r2SCAN+U+rVV10 gives orthorhombic FeReF7 (C2221) a cell volume per atom of 12.4 Å3/atom.